Calculated properties

## Sm2ErGa2 (space group P4/mbm), (310) surface
r2SCAN results
specific surface energy: 1.23 J/m²

## Nb3C (space group Pmmn, orthorhombic), sulfur interstitial defect
r2SCAN results
binding energy E_b of one inserted S atom: -0.58 eV
ΔV on adding one S atom: 16.9 Å3
S-induced change in net cell magnetic moment (one atom added): 0.00 μB

## PbZrO4 (space group P2/c, monoclinic)
r2SCAN results
area-averaged γ of the equilibrium crystal shape (ECS): 1.134 J/m²
Wulff area fraction of the main facet family: 24 %
equilibrium crystal shape (ECS) flatness: 1.09
elongation of the equilibrium crystal habit: 1.18
sphericity Ψ of the equilibrium particle shape: 0.93
ΔE_f (5 nm particle): -2.198 eV per atom

## Ga2GeS (space group I-42d)
HSE06 results
calculated smallest valence-to-conduction band separation at the same k-point: 1.57 eV

## Pd3S2 (space group R32, rhombohedral)
r2SCAN+rVV10 results
cell volume per atom: 16.9 Å³ per atom

## Zr12TiSn3O32 (space group I-43m, cubic)
r2SCAN results
bulk modulus K: 227 GPa

## ScHf5N5 (space group C2/m), (010) surface
r2SCAN results
vacuum work function: 2.66 eV

## LiBeBO3 (space group P-1, triclinic)
DD-RSH-CAM results
calculated E_gap: 10.79 eV